DFT results

gaseous Au(PMe3)⁺, singlet, cation of: (trimethylphosphine)gold by ωB97X-D3(BJ) -> r(Au-P) 2.242 Å